Calculated properties

Crystal	Space group	System	Theory	Remark	d_min(W–O), q = +6 [Å]	d_min(W–O), q = +5 [Å]	d_min(W–O), q = +4 [Å]	d_min(W–O), q = +3 [Å]	d_min(W–O), q = 0 [Å]
alpha-MoO3	Pnma	interstitial W	r2SCAN+rVV10	this charge state isn't settled	1.85	1.82	1.80	1.78	1.85